Computed values

DFT-HSE06 run on In3 Mn1 Ru2 (P4/mmm, No. 123) finished: theoretical band gap = 0.00 eV
DFT-PBEsol run on In1 N5 Sc4 (I4/m, No. 87) finished: average volume per atom = 11.5 Å^3/atom